1. decomposition of Si3H8* to SiH3SiHSiH3* + H* over Ni/Si-terminated NiSi(111) in the presence of coadsorbed PF3 (2.6 nm⁻²), 1.16 nm² cell: harmonic transition-state theory on rev-vdW-DF2 (remark: this method missed its lab check on clean surfaces' barriers; any barrier to entering the layer is left out) log10 of the reaction probability per collision from the gas (300 °C, if the layer doesn't block it) -2.5
2. interstitial H near the interface of SiO2 on the polar faces of 4H-SiC (model 3), 2.0 Å into the amorphous SiO2 from interface 2, the C face, (000-1), of 4H-SiC against SiO2, bonded to 1 C at charge +1, bonded to 1 C at charge -1: TASK (remark: one site in one model; includes a wider rearrangement of the stack; its rebonding leaves an atom further out short of a bond; the H stays a proton, with its electrons on the stack's own atoms; its depth differs with its charge; the same calculation in HSE06 missed its lab check) effective correlation energy U (charge 0) -0.20 eV
3. wurtzite AlN in P6_3mc, #186, (Y_Al + N_i) complex, in its lowest form at each charge: r²SCAN (remark: not checked against measurements) lowest principal value of the elastic dipole (positive if it expands the crystal) (charge +1, Fermi level at the valence band top) 25.1 eV, middle principal value of the elastic dipole (positive if it expands the crystal) (charge +1, Fermi level at the valence band top) 28.9 eV, highest principal value of the elastic dipole (positive if it expands the crystal) (charge +1, Fermi level at the valence band top) 36.1 eV
4. Ga-Zn-O in the amorphous phase (Ga:Zn at. ratio 5:1), O atom (bonded to 3 Ga; 3.25 Å from the defect) at an O vacancy holding one H (charge -1; as H on metal; the missing O was bonded to 3 Ga; nearest metals Ga at 1.5 Å, Ga at 1.5 Å, Ga at 1.8 Å, Ga at 3.3 Å and Ga at 3.5 Å): HSE06 on r²SCAN geometries (remark: such values missed their lab check; a learned potential made the glass; metals trap two of the electrons) quadrupole coupling C_Q of ¹⁷O 6.55 MHz
5. diamond cubic Si, (Se_Si + Zn_Si) complex, charge +1, spin 1/2, about Cs symmetry, nucleus: Si with 4 Si at 2.35 to 2.36 Å, 3.8 Å from the atom with the most spin, mean of 2 alike, the higher in isotropic coupling's size of 2 such: r²SCAN on HSE06 geometries (remark: probably depends on the cell's size) net spin on the atom (in its Voronoi cell) 0.018 electrons
6. reaction (CH3)2NNH2* → CH3N(CH2)NH2* + H* on Ru(0001) precovered with 0.6 p-cymene per nm², 1.59 nm² cell, cymene: p-cymene: rev-vdW-DF2 C-H distance in the transition state (breaking bond) 1.45 Å, magnitude of the transition state's imaginary frequency (rigid slab) 950 cm-1, net Bader charge on the adsorbate in the transition state -0.01 e, zero-point correction to the forward barrier -0.16 eV
7. gas-phase dissociation YCl2(OSiMe3) → YCl(OSiMe3) + Cl: ωB97M-V//ωB97X-D3(BJ) (remark: not checked against measurements) bond dissociation energy at 0 K 5.36 eV
8. the reaction H2O* → OH* + H* on Mo(321) precovered with 9.0 CO per nm², 1.11 nm² cell: harmonic transition-state theory on r²SCAN+rVV10//rev-vdW-DF2 (remark: the same calculation in rev-vdW-DF2 missed its lab check on clean surfaces' barriers; the layer rearranges into a higher form than its reference, and a lower one may exist; the layer has a lower arrangement that the search missed; the search may have missed a lower arrangement of the layer) log10 of the forward rate constant in s⁻¹ (200 °C) 3.2, log10 of the forward rate constant in s⁻¹ (300 °C) 5.0, log10 of the forward rate constant in s⁻¹ (400 °C) 6.2
9. β-Si3N4(0001) with 6.0 NH2 and 6.0 NH per nm², Si atom (in a molecule with no bond to the surface; bonded to 2 H and 2 N) of intact adsorbed SiH2(NEt2)2, coverage 0.67 per nm²: PBEsol ΔSCF on r²SCAN+rVV10 geometries (remark: not checked against measurements) core-level Si 2p3/2 binding-energy shift (relative to Si bonded to 2 H and 2 N in gaseous SiH2(NEt2)2) -0.72 eV
10. TiSi in Pnma, interstitial P, most stable site, P taken from P2 gas: RPBE on rescaled r²SCAN geometries (remark: not checked against measurements) solution energy (without zero-point energy) 2.13 eV, solution energy (with zero-point energy from r2SCAN) 2.17 eV
11. monoclinic HfO2 in P2_1/c, #14, (Ba_Hf + Ba_Hf) complex, charge 0, on the O site with 3 Hf at 2.04 to 2.14 Å, atom: O with 1 O at 1.46 Å, 2 Hf at 2.04 to 2.64 Å and 2 Ba at 2.59 to 2.65 Å, part of the defect: r²SCAN Bader charge of O (ground state) -0.75 e
12. hydroxylated monoclinic ZrO2(001), with 7.5 bridging OH per nm², C atom (in C9H21O3Ti; bonded to 3 H and C; one of 6 alike) of the adsorbed product of the step O-H* + Ti(OiPr)4 → O-Ti(OiPr)3* + iPrOH, coverage 0.93 per nm²: PBEsol ΔSCF on r²SCAN+rVV10 geometries (remark: not checked against measurements; the product may have lower forms) core-level C 1s binding-energy shift (relative to C bonded to 3 H and C in gaseous Ti(OiPr)4) -0.50 eV
13. gas-phase silylation Co(acac)2 + SiHCl3 → Co(SiCl3)(acac) + Hacac, with Hacac as the enol form of acetylacetone, Hacac: acetylacetone (enol), acac: acetylacetonate: transition-state theory with Eckart tunneling on ωB97M-V//ωB97X-D3(BJ) (remark: not checked against measurements) log10 of the rate constant in cm³ molecule⁻¹ s⁻¹ (100 °C, high-pressure limit) -33.8, log10 of the rate constant in cm³ molecule⁻¹ s⁻¹ (200 °C, high-pressure limit) -29.8, log10 of the rate constant in cm³ molecule⁻¹ s⁻¹ (300 °C, high-pressure limit) -27.2, log10 of the rate constant in cm³ molecule⁻¹ s⁻¹ (400 °C, high-pressure limit) -25.3
14. a-InGaZnO4 (6.9 OH/nm²), band of the Zr-Cl stretch of Cl bonded to Zr (one mode per cell) at the reacting site before the step O-ZrCl3* + H2O → O-ZrCl2(OH)* + HCl (earlier: ZrCl4 binds at O-H and loses Cl as HCl), 1.2 nm² cell: PBEsol (remark: such values missed their lab check in r2SCAN+rVV10; one small patch, and a learned potential made the glass; other bonds also changed, which the equation doesn't show) harmonic wavenumber 408 cm-1
15. the gas-phase ligand exchange MoCp2Cl2 + Si2H6 → MoHCp2Cl + SiH3SiH2Cl: ωB97X-D3(BJ) activation entropy at 298 K and 1 bar (from separated reactants, singlet path) -177.1 J/(mol K), zero-point contribution to the activation enthalpy (from separated reactants, singlet path) 4.9 kJ/mol
16. In-Ga-O in the amorphous phase (In:Ga at. ratio 2:1), O atom (neighbours Ga at 1.90 Å (which has 3 O), In at 2.19 Å (6 O), In at 2.30 Å (6 O), In at 2.34 Å (5 O); 2.59 Å from the defect) at an O vacancy holding one H (charge +1; as H on metal; the missing O was bonded to 2 In and 1 Ga; nearest metals Ga at 1.9 Å, In at 2.1 Å, In at 2.2 Å, In at 3.4 Å and In at 3.6 Å): HSE06 on r²SCAN geometries (remark: such values missed their lab check; a learned potential made the glass) quadrupole coupling C_Q of ¹⁷O -2.24 MHz, field-gradient asymmetry η 0.56
17. gaseous ZnF, name: zinc monofluoride: G0W0@ωB97X-D3(BJ)//ωB97X-D3(BJ) (remark: not checked against measurements) binding energy of occupied level 1 (counted from the highest, with levels of like energy grouped) 9.3 eV, binding energy of occupied level 2 (counted from the highest, with levels of like energy grouped) 13.0 eV, binding energy of occupied level 3 (counted from the highest, with levels of like energy grouped) 13.4 eV, binding energy of occupied level 4 (counted from the highest, with levels of like energy grouped) 14.1 eV, binding energy of occupied level 5 (counted from the highest, with levels of like energy grouped) 18.3 eV, binding energy of occupied level 6 (counted from the highest, with levels of like energy grouped) 34.0 eV
18. CuAl2 (copper dialuminide) in No. 140, random substitution of aluminum by chlorine, 2.9 defects per 100 lattice sites, i.e. 4% of the Al sublattice: r²SCAN on PBEsol geometries (remark: many defects may have changed form on relaxing) rough share of the projected density of states at the Fermi level (on Cu) 54 %, rough share of the projected density of states at the Fermi level (on Al) 43 %, rough share of the projected density of states at the Fermi level (on Cl) 2 %
19. otherwise bare InAs(110), reaction In(CH3)2* → InCH3* + CH3* (decomposition of an adsorbed fragment; the group's CH3 moves to a surface In atom that is three or more bonds from its site, and its In atom bonds to a surface In atom that is bonded to its site) at two bonded surface atoms (In-CH3 and As-In(CH3)2), 1.57 nm² cell: transition-state theory on r²SCAN+rVV10 (remark: this method missed its lab check on barriers) log10 of the rate constant of crossing the barrier in s⁻¹ (400 °C) 7.5, log10 of the rate constant of crossing the barrier in s⁻¹ (550 °C) 8.3, log10 of the rate constant of crossing the barrier in s⁻¹ (700 °C) 8.9
20. gas-phase ion-pair formation e⁻ + GeCl2(NMe3) → GeCl2⁻ + NMe3⁺ + e⁻: CCSD(T)//ωB97X-D3(BJ) (remark: not checked against measurements) thermochemical threshold energy at 0 K 7.61 eV
21. reaction Al(CH3)2Cl* → Al(CH3)2* + Cl* on Al-terminated γ-TiAl(110) precovered with 3.7 CH3CH(CH3)O per nm², 1.37 nm² cell: harmonic transition-state theory on r²SCAN+rVV10//rev-vdW-DF2 (remark: the same calculation in rev-vdW-DF2 missed its lab check on clean surfaces' barriers; the layer rearranges into a higher form than its reference, and a lower one may exist; the search may have missed a lower arrangement of the layer; any barrier to entering the layer is left out; no saddle, as the path falls straight to the products; the slab's lower magnetic state isn't used; may be too fast, as any rise to the separated fragments isn't counted) log10 of the reaction probability per collision from the gas (300 °C, if the layer doesn't block it) -3.6
22. SnS-type Janus monolayer SnSiS2 having Si–S atoms on the top face and Sn–S atoms on the bottom face, relaxed from a polar start: r²SCAN+rVV10 (remark: not checked against measurements; another form is lower than the polar one) lattice constant along the armchair axis 4.734 Å, lattice constant along the zigzag axis 3.560 Å, thickness between its outer atomic planes 2.72 Å, polar displacement of the metals along the armchair axis 0.719 Å, in-plane 2D polarization 536 pC/m, electrostatic potential step (vacuum above minus below) -1.119 V
23. O vacancy near the interface of orthorhombic HfO2(100) on amorphous SiO2, 5.7 Å into the amorphous SiO2 from interface 1, at a site bonded to 2 Si: r²SCAN (remark: one site in one model; includes a wider rearrangement of the stack; the same calculation in HSE06 missed its lab check) effective correlation energy U (charge +1) -0.97 eV
24. TiSi2 in Fddd, interstitial S, S takes a site of Si and pushes that atom out, under 1 bar each of H2S and H2, if no compound forms: RPBE on rescaled r²SCAN geometries (remark: not checked against measurements; the lowest interstitial has a host atom off its site, which may take a high barrier to reach) log10 of the solubility in S atoms per host atom (800 °C) -14.9
25. RhAl in Pm-3m, #221, Ta_Al defect: r²SCAN Bader charge of Ta 1.52 e, magnetic moment of Ta 0 μB, relaxation volume 7.6 Å³, shortest Ta-Rh distance 2.61 Å, shortest Ta-Al distance 3.01 Å
26. reaction [Co(NO3)(H2O)5]²⁺ ⇌ [Co(NO3)(OH)(H2O)4]⁺ + H⁺ in aqueous solution, ligand, in any protonation state: nitrate: DLPNO-CCSD(T)/CBS//B3LYP-D4 plus ωB97M-V/SMD solvation with no outer waters and a literature proton hydration energy (remark: the same calculation in ωB97M-V/SMD missed its lab check; the method's mean absolute error on like measurements is 4.4 log units; a closed shell was kept, though an open one is lower) pKa at 25 °C -3.6
27. cubic In2O3, Co_In defect, charge -1, spin 3/2, on the In site with 6 O at a mean 2.19 Å, about C2 symmetry: PBEsol on HSE06 geometries net spin on all the Co atoms 2.67 electrons, net spin on all the In atoms -0.03 electrons, net spin on all the O atoms 0.36 electrons
28. periclase (MgO), Pd_Mg defect, charge +2, no free-carrier scattering, 1e20 defects/cm³: r²SCAN + T-matrix and Boltzmann transport (remark: this method missed its lab check on dopants that give free carriers; the defect's scattering is probably a little low) mean phonon-defect scattering rate from the force-constant change alone (2 THz) 0.028 ns⁻¹, mean phonon-defect scattering rate from the force-constant change alone (3 THz) 0.16 ns⁻¹, mean phonon-defect scattering rate from the force-constant change alone (4 THz) 0.57 ns⁻¹, mean phonon-defect scattering rate from the force-constant change alone (6 THz) 6.2 ns⁻¹, mean phonon-defect scattering rate from the force-constant change alone (8 THz) 46 ns⁻¹, mean phonon-defect scattering rate from the force-constant change alone (12 THz) 160 ns⁻¹
29. SiBr2Cl2* → SiBr2Cl* + Cl* elementary reaction on Si-terminated ZrSi2 ((021) facet, axes c < a < b): rev-vdW-DF2 (remark: DFT didn't follow the whole path) Cl-Si distance in the transition state (breaking bond) 2.06 Å, magnitude of the transition state's imaginary frequency (rigid slab) 68 cm-1, net Bader charge on the adsorbate in the transition state -0.17 e, zero-point correction to the forward barrier -0.02 eV
30. In-Zn-O in the amorphous phase (In:Zn at. ratio 1:5), Zn atom (bonded to 4 O; 3.52 Å from the defect) at interstitial H (charge -1; as H on metal; nearest metals In at 1.8 Å, Zn at 2.7 Å, In at 2.8 Å, Zn at 2.9 Å and Zn at 2.9 Å): HSE06 on r²SCAN geometries (remark: such values missed their lab check; a learned potential made the glass; usually not the lowest form at this charge; includes a lasting rearrangement of the glass) quadrupole coupling C_Q of ⁶⁷Zn 14.2 MHz
31. MoOCl4* on Si-terminated Mo3Si(110) precovered with 8.9 Si*/nm², 1.35 nm² cell: rev-vdW-DF2 (remark: this method missed its lab check on clean surfaces; an adsorbed state may be short-lived; it may split as it lands; it binds differently on the clean surface) change in adsorption energy from the clean surface (positive if weaker) 1.49 eV
32. amorphous In-Ga-Zn oxide (In:Ga:Zn = 5:1:3), O atom (bonded to 2 In and 1 Zn; 2.82 Å from the defect) at an O vacancy (charge +2; the missing O was bonded to 2 In and 2 Zn; nearest metals Zn at 2.4 Å, In at 2.6 Å, Zn at 2.6 Å, In at 2.7 Å and In at 3.3 Å): HSE06 on r²SCAN geometries (remark: such values missed their lab check; a learned potential made the glass; includes a lasting rearrangement of the glass) quadrupole coupling C_Q of ¹⁷O 6.34 MHz